chlorinated monoclinic HfO2(-111) with 2.3 terminal and 6.9 bridging Cl per nm², recoil ejection of O from the surface, primary knock-on atom O, 3.14 Å deeper than the outermost atom, 4 O–Hf bonds to the slab, directed along the normal toward vacuum, 1.31 nm² cell, 0 K by r²SCAN (remark: not checked against measurements) -> neutral O removal energy at frozen geometry 9.54 eV
pristine (110) facet of In0.5Ga0.5As, recoil ejection of In from the surface, kick 25° from the outward normal at a random open azimuth to the In atom with 3 In-As bonds to the surface, 0.71 Å below the highest atom, 1.46 nm² cell at 0 K by PBEsol on r²SCAN geometries (remark: not checked against measurements) -> neutral In removal energy at frozen geometry 5.65 eV
GaN(0001) with three Cl for every four top Ga atoms, recoil ejection of GaCl from the surface, Ga at z_top − 2.12 Å (z_top = highest atom), GaCl kicked as one unit along the outward normal with its shared ligands, bonded to the surface via 3 Ga-N, 1 Ga-Cl and 1 Cl-Ga, A = 1.05 nm², T = 0 K by PBEsol on r²SCAN geometries (remark: not checked against measurements) -> ΔE for removal of neutral GaCl to infinity (all atoms frozen) 7.73 eV
F-modified H-Si(110) (originally one H on each top Si, 4.8 F/nm² in place of H), recoil ejection of F from the surface, F recoil perpendicular to and away from the surface, site 0.01 Å below the outermost atom, 1 F–Si surface bond, cell area 1.25 nm², 0 K by PBEsol on r²SCAN geometries (remark: the same calculation in r2SCAN missed its lab check on differences between elements' cohesive energies) -> neutral F removal energy at frozen geometry 6.14 eV
AlN(0001) with three F for every four top Al atoms, recoil ejection of AlF from the surface, outward momentum normal to the surface imparted to the entire AlF moiety, attached via 3 Al–N bonds with its Al lying 1.67 Å beneath the topmost atom, 1.00 nm² simulation cell, 0 K by RPBE on r²SCAN geometries (remark: not checked against measurements) -> ΔE for removal of neutral AlF to infinity (all atoms frozen) 8.19 eV
bare TiN(100) + 16.8 Cl/nm², recoil ejection of TiCl3 from the surface, outward momentum normal to the surface imparted to the entire TiCl3 moiety, attached via 3 Ti–Cl bonds with its Ti lying 1.69 Å beneath the topmost atom, 0.71 nm² simulation cell, 0 K by RPBE on r²SCAN geometries (remark: not checked against measurements) -> ΔE for removal of neutral TiCl3 to infinity (all atoms frozen) 1.72 eV
Si0.5Ge0.5(100)-(2 × 1) with singly H-capped dimer atoms and 0.8 × 10¹⁴ cm⁻² of added O, recoil ejection of SiO from the surface, collective kick of the SiO unit (shared ligands in) along the surface normal, outward, 3 Si–Ge and 1 O–Si bonds to the surface, Si at −2.83 Å relative to the highest atom, 1.22 nm² cell, 0 K by r²SCAN (remark: not checked against measurements) -> ΔE for removal of neutral SiO to infinity (all atoms frozen) 7.38 eV
bare NiO(100), recoil ejection of Ni from the surface, kick along the outward normal to the Ni atom, which has 5 Ni-O bonds to the surface and lies 0.01 Å below the highest atom, 1.38 nm² cell at 0 K by r²SCAN (remark: not checked against measurements) -> neutral Ni removal energy at frozen geometry 8.05 eV
initially clean Mo(110) with 3.6 F atoms added per nm², recoil ejection of Mo from the surface, out-of-plane outward kick to Mo, surface bonds 10 Mo-Mo and 1 Mo-F, 1.43 Å below the highest atom, 0.84 nm² cell, T 0 K by RPBE on r²SCAN geometries (remark: the same calculation in r2SCAN missed its lab check on differences between elements' cohesive energies) -> neutral Mo removal energy at frozen geometry 6.81 eV
a-SiO2 with OH (reconstructed), recoil ejection of Si(OH) from the surface, outward momentum normal to the surface imparted to the entire Si(OH) moiety, attached via 3 Si–O bonds with its Si lying 1.69 Å beneath the topmost atom, 1.45 nm² simulation cell, 0 K by PBEsol on r²SCAN geometries (remark: not checked against measurements; a learned potential made the glass) -> ΔE for removal of neutral Si(OH) to infinity (all atoms frozen) 15.79 eV
fluorinated rutile GeO2(110), with 5.6 terminal F and 5.6 bridging F per nm², recoil ejection of O from the surface, kick along the outward normal to the O atom, which has 3 O-Ge bonds to the surface and lies 1.85 Å below the highest atom, 1.07 nm² cell at 0 K by r²SCAN+rVV10 on r²SCAN geometries (remark: not checked against measurements) -> neutral O removal energy at frozen geometry 7.95 eV
initially bare amorphous InGaZnO4, then modified (O replaced by 2 Br: 0.9 per nm²), recoil ejection of ZnBr from the surface, kick along the outward normal to the group ZnBr as a whole with ligands that it shared with its neighbours, which has 2 Zn-O, 1 Zn-Br and 1 Br-Zn bonds to the surface and whose Zn lies 1.53 Å below the highest atom, 1.16 nm² cell at 0 K by HSE06 on r²SCAN geometries (remark: not checked against measurements; a learned potential made the glass) -> ΔE for removal of neutral ZnBr to infinity (all atoms frozen) 6.46 eV
pristine (110) facet of InP, recoil ejection of In from the surface, kick 25° from the outward normal at a random open azimuth to the In atom with 3 In-P bonds to the surface, 0.64 Å below the highest atom, 1.47 nm² cell at 0 K by PBEsol on r²SCAN geometries (remark: not checked against measurements) -> neutral In removal energy at frozen geometry 6.35 eV
rearranged form of amorphous Si3N4 with NH2 and NH, then modified (added HF: 3.4 per nm²), recoil ejection of SiF(NH2) from the surface, kick along the outward normal to the group SiF(NH2) as a whole, which has 2 Si-N bonds to the surface and whose Si lies 2.02 Å below the highest atom, 1.16 nm² cell at 0 K by HSE06 on r²SCAN geometries (remark: not checked against measurements; a learned potential made the glass) -> ΔE for removal of neutral SiF(NH2) to infinity (all atoms frozen) 8.52 eV
initially clean W(110) with 14.2 F atoms added per nm², recoil ejection of F from the surface, topmost F, bonded to 2 W atoms of the slab, initial velocity along the outward normal, 0.85 nm² supercell, T = 0 K by r²SCAN+rVV10 on r²SCAN geometries (remark: the same calculation in r2SCAN missed its lab check on differences between elements' cohesive energies) -> neutral F removal energy at frozen geometry 5.41 eV
GaAs(110) with OH on all top-layer Ga sites and H on all top-layer As sites, one per site, recoil ejection of AsH from the surface, outward momentum normal to the surface imparted to the entire AsH moiety, attached via 3 As–Ga bonds with its As lying 2.08 Å beneath the topmost atom, 1.35 nm² simulation cell, 0 K by HSE06 on r²SCAN geometries (remark: not checked against measurements) -> ΔE for removal of neutral AsH to infinity (all atoms frozen) 5.32 eV
Ru(0001), with a full layer of H in fcc hollows, recoil ejection of Ru from the surface, out-of-plane outward kick to Ru, surface bonds 9 Ru-Ru and 3 Ru-H, 1.04 Å below the highest atom, 1.01 nm² cell, T 0 K by PBEsol on r²SCAN geometries (remark: the same calculation in r2SCAN missed its lab check on differences between elements' cohesive energies) -> neutral Ru removal energy at frozen geometry 9.98 eV
initially clean Al(111) with 21.8 F atoms added per nm², recoil ejection of AlF from the surface, outward-normal kick to the whole AlF group incl. shared ligands, 3 Al-Al, 5 Al-F and 1 F-Al bonds to the surface, Al 1.01 Å below the highest atom, 0.83 nm² cell, 0 K by PBEsol on r²SCAN geometries (remark: the same calculation in r2SCAN missed its lab check on differences between elements' cohesive energies) -> ΔE for removal of neutral AlF to infinity (all atoms frozen) 10.21 eV
initially clean Cu(111) with 9.1 S atoms added per nm², recoil ejection of S from the surface, topmost S, bonded to 3 Cu atoms of the slab, initial velocity along the outward normal, 0.66 nm² supercell, T = 0 K by PBEsol on r²SCAN geometries (remark: the same calculation in r2SCAN missed its lab check on differences between elements' cohesive energies) -> neutral S removal energy at frozen geometry 6.44 eV
clean Ge(100)-p(2×2) buckled-dimer surface after addition of 4.7 HBr per nm², recoil ejection of Br from the surface, topmost Br, bonded to 1 surface Ge atom, initial velocity along the outward normal, 1.28 nm² supercell, T = 0 K by RPBE on r²SCAN geometries (remark: the same calculation in r2SCAN missed its lab check on differences between elements' cohesive energies) -> neutral Br removal energy at frozen geometry 2.93 eV
reconstructed OH-terminated amorphous Al2O3 surface with 3.6 HCl/nm² added, recoil ejection of AlCl(OH2) from the surface, outward momentum normal to the surface imparted to the entire AlCl(OH2) moiety, attached via 3 Al–O bonds with its Al lying 1.47 Å beneath the topmost atom, 1.11 nm² simulation cell, 0 K by PBEsol on r²SCAN geometries (remark: not checked against measurements; a learned potential made the glass) -> ΔE for removal of neutral AlCl(OH2) to infinity (all atoms frozen) 11.52 eV